Simulation summary

tetragonal CaCuN in P42/mmc, #131
functional: r2SCAN+rVV10
net spin moment: 0.00 Bohr magnetons per atom

rhombohedral LaGeBr in R-3m, #166
functional: r2SCAN+rVV10
net spin moment: 0.00 Bohr magnetons per atom

monoclinic NaYO2 in C2/c, #15
functional: DFT (r2SCAN)
net spin moment: 0.00 Bohr magnetons per atom

rhombohedral KNbO3 in R3m, #160
functional: DFT (r2SCAN)
net spin moment: 0.00 Bohr magnetons per atom

triclinic Na4TiO4 in P-1, #2
functional: DFT (r2SCAN)
net spin moment: 0.00 Bohr magnetons per atom

RaCuN in Cmcm
functional: r2SCAN+rVV10
net spin moment: 0.00 Bohr magnetons per atom

cubic La3PbB in Pm-3m, #221
functional: DFT (r2SCAN)
net spin moment: 0.00 Bohr magnetons per atom

rhombohedral Na2PbF6 in R-3, #148
functional: r2SCAN+rVV10
net spin moment: 0.00 Bohr magnetons per atom

RbPmF4 in P4/mmm
functional: DFT (r2SCAN)
remark: 4f moments left out
net spin moment: 0.00 Bohr magnetons per atom

tetragonal Th2SbN2 in I4/mmm, #139
functional: DFT (r2SCAN)
net spin moment: 0.00 Bohr magnetons per atom

monoclinic LiMgAlO3 in C2/m, #12
functional: DFT (r2SCAN)
net spin moment: 0.00 Bohr magnetons per atom

orthorhombic LaPtZn in Pnma, #62
functional: DFT (r2SCAN)
net spin moment: 0.00 Bohr magnetons per atom

tetragonal K3ZnF5 in P4/mmm, #123
functional: DFT (r2SCAN)
net spin moment: 0.00 Bohr magnetons per atom

tetragonal KNa2PO4 in I-42m, #121
functional: DFT (r2SCAN)
net spin moment: 0.00 Bohr magnetons per atom

trigonal LaZrTaO6 in P312, #149
functional: PBE+D3
net spin moment: 0.00 Bohr magnetons per atom

Hf2N2Te in Immm
functional: r2SCAN+rVV10
net spin moment: 0.00 Bohr magnetons per atom

monoclinic Sc2TiO5 in C2/m, #12
functional: DFT (r2SCAN)
net spin moment: 0.00 Bohr magnetons per atom

orthorhombic CaThZr2Sb2 in Pmma, #51
functional: r2SCAN+rVV10
remark: the magnetic order is undecided
net spin moment: 0.21 Bohr magnetons per atom

Ti2AgN in P63/mmc
functional: DFT (r2SCAN)
net spin moment: 0.00 Bohr magnetons per atom

wurtzite GaP in P63mc
functional: r2SCAN+rVV10
net spin moment: 0.00 Bohr magnetons per atom

rhombohedral LiTh4Sb2Te3 in R-3m, #166
functional: r2SCAN+rVV10
net spin moment: 0.00 Bohr magnetons per atom

monoclinic K2SrHgF6 in P21/c, #14
functional: DFT (r2SCAN)
net spin moment: 0.00 Bohr magnetons per atom

Ruddlesden-Popper Cs2CdCl4
functional: DFT (r2SCAN)
net spin moment: 0.00 Bohr magnetons per atom

Zr5C4N in R-3m
functional: DFT (r2SCAN)
net spin moment: 0.00 Bohr magnetons per atom